Calculated properties

Formula & Space group & Functional & Calculated minimum vertical band gap [eV] \\
\hline
Al$_3$Ga$_3$P$_2$As$_4$ & #8 & DFT (PBEsol) & 1.071 \\